Calculated properties

Task: estimate the r2SCAN+rVV10 result for a stack of 6 WSe<sub>2</sub> monolayers in AbA BcB CaC BcB CaC BcB order (sites labeled bottom to top, uppercase for anions and lowercase for cations) (remark: not checked against measurements).
Answer: avg. ESP at layer 5 atoms minus avg. ESP at layer 4 atoms (bottom-up numbering) -47.1 mV, upward e⁻ transfer (layer 4 → layer 5) 1.49 ×10¹² cm⁻², avg. ESP at layer 6 atoms minus avg. ESP at layer 5 atoms (bottom-up numbering) 38.9 mV and upward e⁻ transfer (layer 5 → layer 6) -1.37 ×10¹² cm⁻²